DFT results

- Si on Hf's site near the interface of amorphous HfO2 on amorphous In3GaZn2O8, 2.5 Å into the amorphous HfO2 from interface 1, at a site bonded to 8 O: HSE (remark: one site in one model; a metastable level; the glass itself may hold the carrier; involves a charge at which the stack's own anions bond to each other; not converged with the cell's size; this method missed its lab check; includes rebonding) total mass-weighted displacement, +4/+3 6.2 amu^½ Å